When the H/Si4/CH3 slab with −2.5% strain and electron doping of 22×10¹² cm⁻² is calculated with VASP (PBE, rigid bands), the Stark shift of the gap is -45 meV, the gate voltage is 2.73 V and the capacitance-equivalent thickness is 1.74 nm.
We ran our DFT code (LDA, rigid bands) on H–Si2Ge1–H stretched by 1.2% and carrying 15×10¹² e⁻/cm² and found that its Stark shift of the gap is -82 meV.